Computed values

PET-OMat-S+D3(BJ) (machine-learned potential) predicts that Ba2SrMg6N6 [P-31m] has a mean atomic volume of 15.3 Å^3/atom.

PBEsol predicts that LaScO3 [R3c] has a lowest optical-branch frequency at the BZ center (negative for an imaginary mode) of 83.04 1/cm.

PET-OMAD-S (machine-learned potential) gives ScInS2 [P63/mmc] (under biaxial strain of -4.5% in the (0001) plane) a lowest optical-branch frequency at the BZ center (negative for an imaginary mode) of 38.17 1/cm.

GAM predicts that CaTeO4 [P2/c] has a calculated minimum direct band gap of 2.125 eV.